Calculated properties

When polar orthorhombic (Pca21) Hf0.5Zr0.5O2 with Al on 6.25% of the cation sites, Gd on 6.25% of the cation sites and compensating vacancies on 3.12% of the O sites (stress-free, one quasi-random Hf14Zr14Al2Gd2O62 cell, single domain, axis 1 the long one and 3 along the polarization as counted from fluorite) is calculated with r2SCAN+rVV10 (remark: not checked against measurements; functionals disagree widely), the piezoelectric constant d33,f of a clamped film (along c) is -7.08 pm/V.